First-principles data

Q: What does MACE-MPA-0 (machine-learned potential) give for intermetallic RuCuAl (Cmcm)?
A: The formation energy is -0.22 eV per atom.